PBEsol on HSE06 geometries run on monoclinic HfO2 (P21/c), Nb on Hf's site next to Zr on Hf's site, charge 0, spin 1/2, about C1 symmetry, nucleus: Hf with 7 O at 2.04 to 2.26 Å, 3.29 Å from the atom with the most spin finished: net spin on the atom (in its Voronoi cell) = 0.001 electrons
DD-PBE0 on HSE06 geometries run on 4H-carborundum, Cd incorporated on the Si sublattice (CdSi), 4H polytype, charge 0, spin 1, on the hexagonal site of Si, about Cs symmetry, nucleus: Si with 4 C at 1.84 to 1.89 Å, 1.84 Å from the atom with the most spin, mean of 2 alike finished: net spin on the atom (in its Voronoi cell) = 0.005 electrons